GaW3 [Pmma] by r²SCAN -> magnetic moment per atom 0.00 Bohr magnetons per atom
NiAg2Ba2O2Se2 [I4/mmm] by r²SCAN -> magnetic moment per atom 0.00 Bohr magnetons per atom
BiLa3O6 [Ia-3] by r²SCAN -> magnetic moment per atom 0.00 Bohr magnetons per atom
Zn2BeP6 [Pna21] by r²SCAN -> magnetic moment per atom 0.00 Bohr magnetons per atom
GaNi2ReTi2 [P-3m1] by r²SCAN -> magnetic moment per atom 0.00 Bohr magnetons per atom
Mg2SeS [I-42d] by r²SCAN -> magnetic moment per atom 0.00 Bohr magnetons per atom
VSr2O4I [Pbcm] by r²SCAN -> magnetic moment per atom 0.00 Bohr magnetons per atom
Cd2PbS3 [P-3m1] by r²SCAN -> magnetic moment per atom 0.00 Bohr magnetons per atom